Computed values

formula & system & theory & remark & charge transition level above the a-La₂O₃ VBM for +2 → +1, at the fixed geometry of the initial charge state [eV] & lattice relaxation energy following the vertical +2 → +1 transition [eV] & charge transition level above the a-La₂O₃ VBM for +1 → +2, at the fixed geometry of the initial charge state [eV] & lattice relaxation energy following the vertical +1 → +2 transition [eV] & offset ΔQ of the potential energy minima in the configuration coordinate diagram, +2/+1 [amu^½ Å] \\
\hline
O vacancy in the vicinity of the a-SiO₂/a-La₂O₃ interface & 6.1 Å into the amorphous La2O3 from interface 1, at a site bonded to 4 La & DFT-HSE06 & one site in one model; a nearby site is lower; a lower state of another sort isn't counted; includes a wider rearrangement of the stack; not converged with the cell's size; a lower structure may be missing; this method missed its lab check & 4.09 & 0.82 & 2.35 & 0.92 & 5.8 \\